First-principles data

Calculations on D022 Pd3Ta with r²SCAN+rVV10 yield a density of states N(E) averaged over approximately E_F ± 0.4 eV of 0.361 states/eV per atom.
With HISS, we obtain for the (110) facet of BaSrCdPBi (Cmc21) (13.3-Å-thick slab) a CBM depth below vacuum of 1.94 eV.
Calculations on Al4Cu3 (R-3m) with r²SCAN yield a volume per atom of 13.7 Å³ per atom.
Calculations on the (11-20) facet of ilmenite-type SnCaO3 (11.0-Å-thick slab) with optB86b-vdW yield a CBM depth below vacuum of 4.03 eV.
Calculations on the Lu_Cd defect in wurtzite CdS (sublattice concentration 1/18) with HSE06 yield a computed widest band gap in the vicinity of the Fermi level of 2.167 eV and a computed E_gap (HOMO-LUMO) of 0.000 eV. In experiments on undoped CdS (P63mc), the band gap is 2.42 eV (bulk).
Calculations on the (110) facet of SnHfS3Se (Imm2) (15.6-Å-thick slab) with r²SCAN yield a γ_surf of 0.40 J/m^2.
Calculations on the (001) surface of Ca5Pt2 (C2/c) (11.2 Å film) with r²SCAN yield a work function of 2.88 eV.
With HSE06, we obtain for the V_Ir⁰ defect (next to 4 Ir and 6 Zn) in Zn7Ir5Sr (C2) (26-atom supercell, elemental reference states) (remark: doubtful: it includes the strain energy of another functional's geometry) a ΔE_f of 1.37 eV.
With PET-MAD-S 1.6 (machine-learned potential), we obtain for Mo3HfS4Te2Se2 (Cm) an enthalpy of formation of -0.86 eV/atom.
With HSE06, we obtain for Al2CoTa (P4/mmm) (remark: doubtful: it includes the strain energy of another functional's geometry) an enthalpy of formation of -0.37 eV/atom.
Calculations on the (11-20) facet of CuPdBaSi (R3m) (6.3-Å-thick slab) with r²SCAN yield a γ_surf of 0.90 J/m^2.
With vdW-DF2, we obtain for Mo substituting for Sb (site 1 of 3) in SbTe (P-3m1) (1 in 18) a computed E_gap (HOMO-LUMO) of 0.000 eV.
Calculations on NiPt2Co3Fe6 (P4mm) with TM yield a density of states N(E) averaged over approximately E_F ± 0.4 eV of 0.759 states/eV per atom, a spin polarization around the Fermi energy of -56.72 % and a maximum local spin moment of 2.960 μ_B.
With r²SCAN+SOC, we obtain for the (11-20) facet of InZrSeS (R3m) (7.2-Å-thick slab) a density of states N(E) averaged over approximately E_F ± 0.2 eV of 0.401 states/eV per atom.
With LDA, we obtain for the C_O defect in In2Y4O (P21/m) (sublattice concentration 1/4) (remark: doubtful: it includes the strain energy of another functional's geometry) a substitutional energy of 6.88 eV.
With GGA-PBEsol, we obtain for GaAgMg2Se4 (I-42m) a volume per atom of 25.2 Å³ per atom.
With HISS, we obtain for the (100) facet of FeLaBaO4 (I4mm) (7.5-Å-thick slab) a maximum local spin moment of 4.184 μ_B.
Calculations on Ga2Ca3O6 (I4/mmm) with HSE12 yield a computed lowest direct band-gap energy E_dir of 4.656 eV.
With GGA-PBEsol, we obtain for the (010) surface of FeCr2S4 (C2/m) (7.8 Å film) (remark: doubtful) a γ_surf of 1.00 J/m^2.
Calculations on the (100) facet of Ag4ScY (Cmmm) (7.6-Å-thick slab) with rev-vdW-DF2 yield a work function of 3.92 eV.
Calculations on the (100) facet of MoV3 (Immm) (9.0-Å-thick slab) with GGA-PBEsol yield a γ_surf of 3.16 J/m^2.
With r²SCAN+SOC, we obtain for the Cd_Sn defect in SnNiLa3 (P63/mmc) (sublattice concentration 1/6) a density of states N(E) averaged over approximately E_F ± 0.4 eV of 0.997 states/eV per atom.
Calculations on NbZr4N4 (I4/m) with r²SCAN yield a unit-cell edge length a of 7.113 Å and a unit cell dimension c of 4.628 Å.
With HSE06, we obtain for the Al_Ti defect in Ti2CaO4 (Cmcm) (sublattice concentration 1/12) a density of states N(E) averaged over approximately E_F ± 0.4 eV of 0.149 states/eV per atom.
With GGA-PBEsol, we obtain for the (010) facet of CdCu2GeSeTe3 (Cm) (12.8-Å-thick slab) an ionization potential of 4.93 eV.
With SevenNet-0 (machine-learned potential), we obtain for NiRu2Hf3 (P4/mmm) a bulk modulus K of 171 GPa.
With r²SCAN, we obtain for the As_P defect in CoIrLaP2 (I-4m2) (25% As substitution) a unit-cell edge length a of 3.830 Å, a unit cell dimension c of 11.89 Å, a ⟨d⟩ from the doped site to its 4 NNs of 2.426 Å and a relative variation of the volume per atom of 2.270 %.
Calculations on In3Sn2Mg19 (P1) (middle one of the dopant pairs) with r²SCAN+D3(BJ) yield a density of states N(E) averaged over approximately E_F ± 0.4 eV of 0.402 states/eV per atom.
Calculations on the (110) facet of BiInAg (F-43m) (12.0-Å-thick slab) with PBEsol+D3(BJ) (remark: doubtful) yield a density of states N(E) averaged over approximately E_F ± 0.2 eV of 0.574 states/eV per atom.
Calculations on the (110) facet of HgGeSe (Pmn21) (13.3-Å-thick slab) with HSE12 yield a computed bandgap energy of 0.53 eV.
With HSE06, we obtain for IrScY (P-62m) a computed bandgap energy of 0.00 eV.
Calculations on ordered Zn0.6Cd0.4S0.8Se0.2 (P1) with r²SCAN yield an electron effective mass m* of 0.16 m₀.